DFT results

With LDA, we obtain for MoP (P-6m2) (at 2.5 GPa) a density of states within about 0.2 eV of the Fermi level of 0.365 states/eV per atom and a mean Fermi velocity of 6.555 10⁵ m/s.